Computed values

1. amorphous InZnO_x (In/Zn = 2/1), Zn atom (neighbours O at 1.93, 1.95, 1.97 and 1.98 Å; nearest metal In at 3.13 Å), quenched, defect-free, sample ID 2: LAK ΔSCF on r2SCAN geometries (remark: not checked against measurements; a learned potential made the glass) core-level Zn 2p binding-energy shift (relative to its element's mean in the defect-free film) -0.50 eV
2. amorphous InZnO_x (In/Zn = 1/1), Zn atom (neighbours O at 1.90, 1.93, 1.94 and 2.05 Å; nearest metal Zn at 2.81 Å; 3.14 Å from the defect) at interstitial H (charge +1; as a hydroxyl; nearest metals Zn at 2.3 Å, Zn at 2.5 Å, In at 2.7 Å, Zn at 2.7 Å and In at 2.9 Å): r2SCAN ΔSCF (remark: not checked against measurements; a learned potential made the glass; includes a lasting rearrangement of the glass; without the cell's charged background, about 0.2 eV higher per unit of positive charge) core-level Zn 2p binding-energy shift (relative to its element's mean in the defect-free film) 0.20 eV
3. diamond cubic Si in Fd-3m, no. 227, Ge-Zn pair (Ge<sub>Si</sub>–Zn<sub>Si</sub>), charge -2, atom: Zn with 3 Si at 2.33 to 2.34 Å and 1 Ge at 2.39 Å, part of the defect: r2SCAN ΔSCF (remark: such values missed their lab check, which had only other elements; one k-point can split like atoms by about 0.3 eV) core-level Zn 2p binding-energy shift (relative to Zn on Si's site at charge -2) 0.00 eV, initial-state part of the Zn 2p shift (relative to Zn on Si's site at charge -2) -0.07 eV, final-state (screening) part of the Zn 2p shift (relative to Zn on Si's site at charge -2) 0.07 eV
4. amorphous Al2O3 on amorphous InGaZn4O7, Zn atom (bonded to 3 O at 1.86 to 1.95 Å; 3.1 Å from the defect's centre; 1.6 Å into the amorphous InGaZn4O7 from the interface) at an O vacancy with 2 N in place of 2 O beside it (charge +3; spin moment 1 μB; 1.3 Å into the amorphous Al2O3 from the interface) in a stack: HSE06 ΔSCF (remark: atoms' shifts narrowly missed their lab check; one small model of the interface; the mean of any spin-split line; includes a wider rearrangement of the stack; atoms move off their sites) core-level Zn 2p binding-energy shift (relative to the mean line inside the amorphous InGaZn4O7 without the defect) 1.29 eV
5. amorphous Al2O3 on amorphous In3GaZn2O8, Zn atom (bonded to 4 O at 1.90 to 2.29 Å; 2.2 Å from the defect's centre; 3.3 Å into the amorphous In3GaZn2O8 from the interface) at an O vacancy (charge +2; 2.8 Å into the amorphous In3GaZn2O8 from the interface) in a stack: r2SCAN ΔSCF on HSE06 geometries (remark: atoms' shifts narrowly missed their lab check; one small model of the interface; includes a wider rearrangement of the stack; atoms move off their sites) core-level Zn 2p binding-energy shift (relative to the mean line inside the amorphous In3GaZn2O8 without the defect) 1.05 eV
6. amorphous In-Ga-Zn-O (In:Ga:Zn = 1:3:2), Zn atom (with a share of the trapped electrons; neighbours O at 1.94 and 1.98 Å; nearest metal Ga at 2.43 Å; 1.22 Å from the defect) at an O vacancy holding one H (charge -1; as H on metal; the missing O was bonded to 2 Ga and 1 Zn; nearest metals Zn at 1.2 Å, Ga at 1.8 Å, Ga at 2.2 Å, Zn at 3.1 Å and Zn at 3.6 Å): LAK ΔSCF on r2SCAN geometries (remark: not checked against measurements; a learned potential made the glass; metals trap two of the electrons, and in HSE06 such forms are almost never as stable as charge +1; includes a lasting rearrangement of the glass; without the cell's charged background, about 0.2 eV higher per unit of positive charge) core-level Zn 2p binding-energy shift (relative to its element's mean in the defect-free film) 0.27 eV
7. amorphous In-Ga-Zn-O (In:Ga:Zn = 1:1:2), Zn atom (neighbours O at 2.00, 2.07, 2.09 and 2.15 Å; H at 1.66 Å; nearest metal Zn at 2.85 Å; 1.66 Å from the defect) at interstitial H (charge -1; as H on metal; nearest metals Zn at 1.7 Å, Zn at 1.7 Å, Ga at 2.5 Å, Zn at 3.0 Å and Ga at 3.2 Å): HSE06 ΔSCF on r2SCAN geometries (remark: not checked against measurements; a learned potential made the glass; usually not the lowest form at this charge; without the cell's charged background, about 0.2 eV higher per unit of positive charge) core-level Zn 2p binding-energy shift (relative to its element's mean in the defect-free film) -0.10 eV
8. amorphous GaZnO_x (Ga/Zn = 1/5), Zn atom (with a share of the trapped electrons; neighbours O at 1.92, 2.01 and 2.16 Å; nearest metal Ga at 2.39 Å; 2.51 Å from the defect) at interstitial H (charge -1; as a hydroxyl; nearest metals Ga at 2.4 Å, Zn at 2.5 Å, Zn at 2.5 Å, Zn at 2.6 Å and Zn at 3.0 Å): r2SCAN ΔSCF (remark: not checked against measurements; a learned potential made the glass; it may ionize in a larger cell; metals trap two of the electrons, and in HSE06 such forms are almost never as stable as charge +1; includes a lasting rearrangement of the glass; without the cell's charged background, about 0.2 eV higher per unit of positive charge) core-level Zn 2p binding-energy shift (relative to its element's mean in the defect-free film) -0.21 eV
9. zincite (ZnO), Ag-vacancy pair (Ag<sub>Zn</sub>–V<sub>O</sub>), charge -1, atom: Zn with 3 O at 2.00 to 2.02 Å and 1 Ag at 2.55 Å, 1.8 Å from the defect: PBEsol ΔSCF on r2SCAN geometries (remark: such values missed their lab check, which had only other elements) core-level Zn 2p binding-energy shift (relative to the perfect crystal) -0.17 eV
10. a-InGaZnO<sub>4</sub> (low density, 5.24 g/cc), Zn atom (neighbours O at 1.93, 1.96, 2.05 and 2.18 Å; nearest metal Ga at 2.78 Å; 3.12 Å from the defect) at interstitial H (charge +1; as a hydroxyl; nearest metals In at 2.6 Å, In at 2.7 Å, Ga at 3.0 Å, Ga at 3.1 Å and Zn at 3.1 Å): LAK ΔSCF on r2SCAN geometries (remark: not checked against measurements; a learned potential made the glass; without the cell's charged background, about 0.2 eV higher per unit of positive charge) core-level Zn 2p binding-energy shift (relative to its element's mean in the defect-free film) 0.64 eV
11. amorphous GaZnO_x (Ga/Zn = 1/1), Zn atom (neighbours O at 1.90, 1.95, 2.02 and 2.02 Å; nearest metal Ga at 2.81 Å; 2.21 Å from the defect) at an O vacancy (charge +2; the missing O was bonded to 1 Ga and 2 Zn; nearest metals Ga at 1.8 Å, Zn at 2.1 Å, Zn at 2.2 Å, Ga at 3.2 Å and Zn at 3.5 Å): HSE06 ΔSCF on r2SCAN geometries (remark: not checked against measurements; a learned potential made the glass; without the cell's charged background, about 0.2 eV higher per unit of positive charge) core-level Zn 2p binding-energy shift (relative to its element's mean in the defect-free film) 0.09 eV
12. amorphous GaZnO_x (Ga/Zn = 1/2), Zn atom (neighbours O at 1.94, 1.97, 2.03 and 2.15 Å; nearest metal Zn at 2.72 Å; 3.2 Å from the defect) at an O vacancy (charge +2; the missing O was bonded to 4 Zn; nearest metals Zn at 2.2 Å, Zn at 2.6 Å, Zn at 3.0 Å, Ga at 3.1 Å and Zn at 3.2 Å): LAK ΔSCF on r2SCAN geometries (remark: not checked against measurements; a learned potential made the glass; without the cell's charged background, about 0.2 eV higher per unit of positive charge) core-level Zn 2p binding-energy shift (relative to its element's mean in the defect-free film) 0.16 eV